DFT results

ordered AlP0.25As0.5Sb0.25 [R3m, rhombohedral] by LDA → theoretical band gap 0.35 eV
ZrSe [P63/mmc, hexagonal] by PBEsol → formation energy -1.42 eV per atom